freestanding 2H-WS2 (monolayer, 2% biaxial tensile strain) with one adsorbed Au atom by dielectric-dependent range-separated hybrid r2SCAN (remark: a charge is only barely stable; such values missed their lab check) => acceptor ionization energy (0/1-) 2.39 eV, Ec − ε(0/1-) 0.03 eV, defect level ε(0/-1) with respect to the vacuum level -3.93 eV
alpha-alumina [No. 167], C on the O site, M_tot = 0 μ_B at q = +6, M_tot = 1 μ_B at q = +5, metastable state at q = +6 by HSE (remark: it has rearranged away from the named sites; one charge is never the lowest (negative U); the same atoms are lower as another defect; an unsure charge correction) => ε(6+/5+) − Ev 1.05 eV, Ec − ε(6+/5+) 7.07 eV
baddeleyite (zirconia), Ir on the Zr site, net magnetization 1 μB (q = -2), 0 μB (q = -3) by HISS (remark: one charge is never the lowest (negative U); this method missed its lab check) => ε(2-/3-) − Ev 4.77 eV, Ec − ε(2-/3-) 1.37 eV
substitutional defect Pb_Sn in an unsupported 1T-SnSe2 sheet one monolayer thick by r2SCAN+rVV10 (remark: such values missed their lab check) => acceptor ionization energy (0/1-) 1.03 eV, Ec − ε(0/1-) 0.08 eV, defect level ε(0/-1) with respect to the vacuum level -5.31 eV, ε(1-/2-) − Ev 1.59 eV, Ec − ε(1-/2-) -0.48 eV, defect level ε(-1/-2) with respect to the vacuum level -4.75 eV
MgZnO2 [No. 26], Sn on the Zn site, alloy with an ordered atomic arrangement by r2SCAN with HSE06 band edges (remark: the host's gap may be too narrow) => ε(1+/0) − Ev 3.13 eV, donor ionization energy (1+/0) 0.74 eV
alpha-quartz silica, Li–Mg complex (Li_i–Mg_Si), M_tot = 1 μ_B at q = +2, M_tot = 2 μ_B at q = +1, metastable state at q = +1 by r²SCAN (remark: it has rearranged away from the named sites; the same atoms are lower as another defect; one charge would lose its carrier to a band; this method missed its lab check) => ε(2+/1+) − Ev -0.21 eV, Ec − ε(2+/1+) 6.82 eV
Ga7AlAs8 [F-43m], Ti on Al's site, an ordered alloy by DD-RSH-CAM (remark: spin-orbit coupling matters here, and is left out; less sure for a partly filled d or f shell; this method missed its lab check) => ε(1+/0) − Ev 0.21 eV, donor ionization energy (1+/0) 1.50 eV, acceptor ionization energy (0/1-) 1.23 eV, Ec − ε(0/1-) 0.48 eV
2H-MoTe2 [P63/mmc], Li on Mo's site by HSE (remark: a charge may not be stable) => ε(1-/2-) − Ev 0.91 eV, Ec − ε(1-/2-) 0.30 eV, ε(2-/3-) − Ev 1.06 eV, Ec − ε(2-/3-) 0.14 eV
InAl3As4 [P-43m], Nb on Al's site, an ordered alloy by HSE (remark: less sure for a partly filled d or f shell) => ε(1+/0) − Ev 0.72 eV, donor ionization energy (1+/0) 1.43 eV, acceptor ionization energy (0/1-) 2.02 eV, Ec − ε(0/1-) 0.13 eV
α-gallium nitride, N–As complex (N_i–As_N), net magnetization 1 μB (q = 0), 0 μB (q = -1) by HSE (remark: the pair isn't bound at some charges) => acceptor ionization energy (0/1-) 2.77 eV, Ec − ε(0/1-) 0.44 eV
GaAlSb2 [No. 115], As on the Al site, alloy with an ordered atomic arrangement by HSE (remark: spin-orbit coupling matters here, and is left out) => ε(1+/0) − Ev 0.60 eV, donor ionization energy (1+/0) 0.49 eV
monoclinic hafnium oxide, W–Si complex (W_Hf–Si_Hf), net magnetization 1 μB (q = +3), 0 μB (q = +2) by r²SCAN (remark: the same atoms are lower as another defect; one charge would lose its carrier to a band; the host itself traps this carrier about as well; this method missed its lab check) => ε(3+/2+) − Ev -0.37 eV, Ec − ε(3+/2+) 4.96 eV
Al4Sb3As [No. 215], Pd interstitial, alloy with an ordered atomic arrangement by HSE (remark: a lower state may be missing; spin-orbit coupling matters here, and is left out; less sure for a partly filled d or f shell; a charge may not be stable; this method missed its lab check) => ε(1+/0) − Ev 0.11 eV, donor ionization energy (1+/0) 1.31 eV
tetragonal rutile tin dioxide, In on the Sn site by HSE (remark: the carriers may be the host's own; a charge may not be stable; the host's gap may be too narrow; not checked against measurements) => ε(1+/0) − Ev 0.22 eV
β-Ga2O3 [C2/m], Ca on Ga's site next to Li on Ga's site, in its lowest form at each charge by r²SCAN (remark: not checked against measurements) => acceptor ionization energy (0/1-) 0.73 eV, pressure coefficient of the (0/-1) transition level relative to the valence band maximum -14 meV/GPa, ∂(E_CBM − ε(0/-1))/∂P 59 meV/GPa
HZO [No. 4], Br on the O site, ordered alloy structure, 2a position with a local environment of 2 Zr, 1 Hf and 1 O, site–neighbour distances averaging 2.21 Å by r2SCAN with HSE06 band edges + a polaron self-interaction correction (remark: the host's gap may be too narrow; the carriers probably lie mostly on the host's atoms; this method missed its lab check) => ε(1+/0) − Ev 4.75 eV, donor ionization energy (1+/0) 0.95 eV
Mg3CdTe4 [No. 215], Au on the Mg site, alloy with an ordered atomic arrangement by DD-RSH-CAM (remark: spin-orbit coupling matters here, and is left out; less sure for a partly filled d or f shell; this method missed its lab check) => ε(1+/0) − Ev 0.47 eV, donor ionization energy (1+/0) 2.89 eV, acceptor ionization energy (0/1-) 1.01 eV, Ec − ε(0/1-) 2.35 eV
wurtzite beryllium oxide, F on the O site, M_tot = 1 μ_B at q = -2, M_tot = 0 μ_B at q = -3, metastable state at q = -3 by HISS (remark: one charge is never the lowest (negative U); this method missed its lab check) => ε(2-/3-) − Ev 9.63 eV, Ec − ε(2-/3-) 1.21 eV
Al8SbAs7 [No. 216], Ta on the Al site, ordered alloy, 16e site, 4 As neighbours at a mean 2.48 Å by G₀W₀@r2SCAN + r2SCAN relaxation energies (remark: spin-orbit coupling matters here, and is left out; less sure for a partly filled d or f shell; not converged with the cell's size; not checked against measurements) => ε(2+/1+) − Ev 0.47 eV
bixbyite indium oxide, H–Zn complex (H_i–Zn_In), In site in a shell of 6 O, mean radius 2.19 Å, charge states +1 and 0 with net moments of 1 μB and 0 μB respectively, the 0 state being metastable by r²SCAN (remark: this method missed its lab check) => ε(1+/0) − Ev 0.16 eV, donor ionization energy (1+/0) 1.51 eV
Sn atom adsorbed on the surface of a freestanding 1T-PtSe2 monolayer by rev-vdW-DF2 (remark: such values missed their lab check) => acceptor ionization energy (0/1-) 1.46 eV, Ec − ε(0/1-) -0.16 eV, defect level ε(0/-1) with respect to the vacuum level -4.40 eV
zinc-blende gallium arsenide [No. 216], vacancy–B complex (V_As–B_Ga), M_tot = 1 μ_B at q = 0, M_tot = 0 μ_B at q = -1, metastable state at q = 0 by r²SCAN (remark: the same atoms are lower as another defect; the pair isn't bound at some charges; this method missed its lab check) => acceptor ionization energy (0/1-) 0.69 eV, Ec − ε(0/1-) 0.27 eV
silicon-I, Te–Se complex (Te_Si–Se_Si), most favourable atomic arrangement for each defect charge by r²SCAN => ε(1+/0) − Ev 0.71 eV, pressure coefficient of the (+1/0) transition level relative to the valence band maximum -12 meV/GPa, ∂(E_CBM − ε(+1/0))/∂P -6 meV/GPa
GeAsSe [No. 52], Si interstitial by r2SCAN+rVV10 with HSE06 band edges (remark: a lower state may be missing; the guest may have taken a host atom's site; a charge may not be stable) => acceptor ionization energy (0/1-) 1.61 eV, Ec − ε(0/1-) 0.66 eV
HfSiO4 [I41/amd], Rh on Si's site by HSE (remark: less sure for a partly filled d or f shell; the host's gap may be too narrow) => ε(2+/1+) − Ev 0.52 eV, Ec − ε(2+/1+) 6.72 eV, ε(1+/0) − Ev 1.71 eV, donor ionization energy (1+/0) 5.53 eV, acceptor ionization energy (0/1-) 3.26 eV, Ec − ε(0/1-) 3.98 eV
wurtzite aluminum nitride, K on the Al site, net magnetization 1 μB (q = +1), 0 μB (q = 0) by HSE (remark: the spin is unsure; may be a broken-symmetry spin state) => ε(1+/0) − Ev 1.16 eV, donor ionization energy (1+/0) 4.44 eV
Si on S's site in free-standing monolayer 1T-ZrS2 by HSE (remark: a charge is only barely stable; such values missed their lab check) => ε(0/2-) − Ev 1.95 eV, Ec − ε(0/2-) 0.11 eV, defect level ε(0/-2) with respect to the vacuum level -5.16 eV
4H-silicon carbide, N–C complex (N_i–C_i), most favourable atomic arrangement for each defect charge by HSE (remark: not checked against measurements) => ε(1+/1-) − Ev 2.64 eV, pressure coefficient of the (+1/-1) transition level relative to the valence band maximum 3 meV/GPa, ∂(E_CBM − ε(+1/-1))/∂P -1 meV/GPa
Si adsorbed on free-standing single-layer InSe by HSE (remark: the same atoms are lower as another defect; such values missed their lab check) => ε(1+/0) − Ev 1.26 eV, donor ionization energy (1+/0) 1.00 eV, defect level ε(+1/0) with respect to the vacuum level -5.17 eV, acceptor ionization energy (0/1-) 2.06 eV, Ec − ε(0/1-) 0.21 eV, defect level ε(0/-1) with respect to the vacuum level -4.37 eV
InGaZnO4 [P2/m], Mg on Zn's site next to a vacancy of In, with its cations ordered, on the In site with 6 O neighbours at a mean 2.19 Å, net spin 2 μB at charge -1 and 1 μB at charge -2 by HISS (remark: the same atoms are lower as another defect; this method missed its lab check) => ε(1-/2-) − Ev 1.85 eV, Ec − ε(1-/2-) 2.19 eV
zinc-blende ZnSe [F-43m], vacancy of Zn, net spin 1 μB at charge +1 and 0 μB at charge 0 by r²SCAN (remark: the same atoms are lower as another defect; the spin is unsure; one charge would lose its carrier to a band; depends on the cell's size; this method missed its lab check) => ε(1+/0) − Ev -0.03 eV, donor ionization energy (1+/0) 1.91 eV
silicon carbodiimide nitride [No. 41], Li on the C site by r2SCAN with HSE06 band edges (remark: an unsure finite-size correction; the host's gap may be too narrow) => ε(3+/2+) − Ev 1.06 eV, Ec − ε(3+/2+) 4.71 eV